Computed values

## rock-salt SnSe [Fm-3m]
HSE results
remark: doubtful: the k-points may have missed a band edge, or a crossing of bands
calculated minimum direct energy gap: 0.295 eV
measured: SnSe (Pnma): smallest direct gap 1.3 eV

## SnGe2O6 [C2]
GGA-PBEsol results
effective mass of electrons: 0.38 mₑ

## cubic LuGa3 (111) [Pm-3m], 9.6 Å film
r2SCAN+rVV10 results
remark: doubtful
D(E) averaged from about 0.2 eV below to about 0.2 eV above E_F: 0.384 states/eV per atom

## hexagonal Mn3Sn [P63/mmc]
GGA-PBEsol results
net spin moment: 1.25 Bohr magnetons per atom

## orthorhombic Ga4PAs2Sb [Pmm2]
MACE-MPA-0 (machine-learned potential) results
transverse elastic wave velocity in the polycrystal: 2.559 km s⁻¹
Debye temperature from elastic constants: 293.0 K

## RuNiSi2 [P4/mmm]
SevenNet-l3i5 (machine-learned potential) results
V/N: 12.1 Å³/atom

## rhombohedral AgAl (11-20) [R-3m], 10.4 Å film
GGA-PBE results
electron work function: 4.24 eV

## rhombohedral Ca2P (11-20) [R-3m], 6.2 Å film
PET-MAD-S 1.6 (machine-learned potential) results
surface energy σ: 0.82 J/m^2

## TiO2(B) [C2/m], (001) surface, 6.3 Å film
GGA-PBE results
average nearest-neighbor distance ⟨d_NN⟩: 1.867 Å
slab thickness d between the centres of the outermost atoms: 4.648 Å
shortest interatomic distance: 1.804 Å

## rhombohedral GeBi2Te4 [R-3m], ultrathin sheet, 1 layer
rev-vdW-DF2 results
calculated bandgap energy: 1.02 eV
measured: bulk GeBi2Te4 (R-3m): band gap 0.23 eV

## B20 RuGe (001) [P213], 7.2 Å film
GGA-PBE results
electron work function: 4.62 eV

## Pd2PbGe [Pmn21]
LDA results
D(E) averaged from about 0.4 eV below to about 0.4 eV above E_F: 0.317 states/eV per atom

## monoclinic SnMoS2Se2 [Pm]
GGA-PBE results
calculated bandgap energy: 0.00 eV

## trigonal Ru9Hg3BC2 [P-3m1]
GGA-PBEsol results
net spin moment: 0.14 Bohr magnetons per atom

## orthorhombic MnFe2Ni3 (110) [Pmmm], 4.0 Å film
GGA-PBEsol results
calculated bandgap energy: 0.00 eV

## monoclinic PtNiAl2 (100) [P21], 14.2 Å film
GGA-PBE results
D(E) averaged from about 0.2 eV below to about 0.2 eV above E_F: 0.292 states/eV per atom

## tetragonal NiS (101) [P42/mmc], 8.5 Å film
HSE results
calculated minimum direct energy gap: 1.500 eV

## anti-K2NiF4-type Sr4Sb2O (100), 12.3 Å film
GGA-PBEsol results
electron work function: 2.97 eV

## diamond-cubic Ge [Fd-3m], (001) surface, 18.7 Å film, hydrogen-capped
HSE results
E_vac − E_CBM: 3.63 eV

## NbO [Pm-3m], Bi substituting for Nb, 1 in 12
SCAN results
D(E) averaged from about 0.4 eV below to about 0.4 eV above E_F: 0.347 states/eV per atom

## trigonal TiSiC2 [P3m1], point defect N_{C} (site 6 of 6), 1 in 24
r²SCAN results
remark: doubtful
net μ_spin per cell: 0.252 Bohr magnetons
highest spin magnetic moment among all atomic sites: 0.028 Bohr magnetons

## monoclinic In5GaAl4P4As6 [Pm]
GGA-PBEsol results
directionally averaged hole effective mass (harmonic mean): 0.146 mₑ
formation energy referenced to the Cm phases of Ga3Al2P2As3 and In3Al2P2As3: 0.280 meV atom⁻¹

## monoclinic Hg2Zn4S5Se [Cm]
GGA-PBEsol results
calculated maximum gap around the Fermi energy: 0.492 eV
calculated HOMO-LUMO gap: 0.492 eV

## tetragonal Zn5S2Se2Te [I-4m2]
GGA-PBE results
K_0: 58 GPa

## rhombohedral PtTe [R-3m], point defect N_{i}⁰, 28-atom cell, Te-rich
vdW-DF-cx results
remark: doubtful: it includes the strain energy of another functional's geometry
defect formation enthalpy ΔH_f: 2.78 eV

## Cr3AlO4Cl4, point defect V_{O}⁰ (next to 4 Cr) in a sheet, 24-atom cell
LDA results
net μ_spin per cell: 18 Bohr magnetons
highest spin magnetic moment among all atomic sites: 2.809 Bohr magnetons

## Na2ZnTaO4 [P-6m2], neutral Na-on-Zn antisite, 32-atom cell
r²SCAN results
average outward displacement of the defect's nearest neighbors: 0.171 Å
largest host-atom relaxation distance: 0.171 Å

## RbKH2 [R-3m], (11-20) surface, 8.3 Å film
PBE+D3(BJ) results
E_vac − E_CBM: 0.95 eV

## HfTiSi2 [P21/m]
r²SCAN results
D(E) averaged from about 0.4 eV below to about 0.4 eV above E_F: 0.331 states/eV per atom

## monoclinic Al4PAs2Sb [Pm], point defect Te_{Sb}, 1 in 4
GGA-PBE results
remark: doubtful: it includes the strain energy of another functional's geometry
substitutional energy: 0.35 eV

## orthorhombic TlPbI3 [Cmcm], point defect Al_{Pb}, 1 in 6
r²SCAN results
unit-cell parameter a: 4.621 Å
lattice constant b: 15.16 Å
c-axis lattice parameter: 11.80 Å
average distance from the dopant site to its 6 nearest neighbors: 2.974 Å
change in average atomic volume: -2.478 %

## tetragonal Cs4Sn3PbI12 [I4/m]
PET-MAD-S 1.6 (machine-learned potential) results
K_0: 16 GPa